First-principles data

Compound & Space group & Case & Theory & Remark & Result \\
\hline
Ag2Te3 & Immm & (001) surface, 14.9 Å film & r2SCAN+SOC & - & DOS near EF (about ±0.2 eV) 0.315 states/eV per atom \\
plutonium tribromide (PuBr3) & Cmcm & - & OFR2 & doubtful & DOS near EF (about ±0.2 eV) 1.440 states/eV per atom; spin polarization near the Fermi level 100 % \\
LaCuCoP2 & I-4m2 & - & HSE06 & - & DOS near EF (about ±0.2 eV) 0.340 states/eV per atom \\
Ca4PdAu2Ag & R-3m & (11-20) surface plane, film 12.6 angstroms in thickness & HSE06 & - & DOS near EF (about ±0.2 eV) 0.461 states/eV per atom \\
ScGe2 & Cmcm & - & HSE06 & - & DOS near EF (about ±0.2 eV) 0.322 states/eV per atom \\
V4WRu & P4/mmm & - & r2SCAN & - & DOS near EF (about ±0.2 eV) 0.582 states/eV per atom \\
Hf2ZrNbN4 & R-3m & (11-20) surface plane, film 7.9 angstroms in thickness & MS-B86bl & - & DOS near EF (about ±0.2 eV) 0.470 states/eV per atom \\
Hf2AlN MAX phase & - & (10-10) surface plane, film 13.7 angstroms in thickness & HSE06 & - & DOS near EF (about ±0.2 eV) 0.450 states/eV per atom \\
Co2PtCu2 & Immm & (110) surface, 6.3 Å film & PBEsol & - & DOS near EF (about ±0.2 eV) 1.017 states/eV per atom; spin polarization near the Fermi level -62.31 %; largest on-site spin moment 1.764 μ_B \\
BaSr8Ca4 & - & (100) film, about 7 Å thick (on the ordered crystal's own axes), with Na for the outermost Ca & HISS & doubtful & DOS near EF (about ±0.2 eV) 0.903 states/eV per atom \\
Nb4InC2Bi & P-6m2 & (11-20) surface plane, film 8.1 angstroms in thickness & LDA & - & DOS near EF (about ±0.2 eV) 0.667 states/eV per atom \\
Ti2W2C3 & C2/m & (110) surface, 8.7 Å film & r2SCAN+SOC & - & DOS near EF (about ±0.2 eV) 0.471 states/eV per atom \\
Ni3Cu2Al5 & Cmmm & - & r2SCAN & - & DOS near EF (about ±0.2 eV) 0.249 states/eV per atom \\
Zr3Sn & Pm-3m & (111) surface plane, film 15.3 angstroms in thickness & WC & - & DOS near EF (about ±0.2 eV) 1.235 states/eV per atom \\
W2CoNi & C2/m & (010) surface plane, film 4.2 angstroms in thickness & HSE06 & - & DOS near EF (about ±0.2 eV) 0.464 states/eV per atom; spin polarization near the Fermi level 13.04 %; largest on-site spin moment 1.974 μ_B \\
MgTi2Nb & P4/mmm & - & r2SCAN+SOC & - & DOS near EF (about ±0.2 eV) 1.232 states/eV per atom; avg. Fermi velocity vF 2.647 10⁵ m/s \\
Hf3TaS2Se6 & P2/m & two-dimensional crystal, 1L nanosheet & r2SCAN+D3(BJ) & doubtful & DOS near EF (about ±0.2 eV) 0.354 states/eV per atom \\
iron chromium sulfide (FeCr2S4) & C2/m & (010) surface plane, film 7.8 angstroms in thickness & PBEsol & doubtful & DOS near EF (about ±0.2 eV) 0.592 states/eV per atom; spin polarization near the Fermi level -22.78 %; largest on-site spin moment 1.491 μ_B \\
Hf2Mn3Fe & - & (10-10) film, about 12 Å thick (on the ordered crystal's own axes), with Cr for the outermost Mn & PBEsol & doubtful & DOS near EF (about ±0.2 eV) 1.031 states/eV per atom; spin polarization near the Fermi level 1.09 %; largest on-site spin moment 1.733 μ_B \\
Rh5Ni & P4/mmm & (110) surface plane, film 3.8 angstroms in thickness & vdW-DF2 & - & DOS near EF (about ±0.2 eV) 2.319 states/eV per atom \\
ScTiNi & Pnma & (001) surface, 7.3 Å film & vdW-DF2 & - & DOS near EF (about ±0.2 eV) 1.451 states/eV per atom \\
PtCuAl & P-3m1 & (11-20) surface plane, film 8.5 angstroms in thickness & r2SCAN+SOC & - & DOS near EF (about ±0.2 eV) 0.341 states/eV per atom \\
TiTaWAl & - & (110) thin film, approx. thickness 12 Å, Cu instead of the outermost Al & r2SCAN & - & DOS near EF (about ±0.2 eV) 0.682 states/eV per atom \\
CrAl & P4/nmm & (101) surface plane, film 10.6 angstroms in thickness & HSE06 & - & DOS near EF (about ±0.2 eV) 0.344 states/eV per atom \\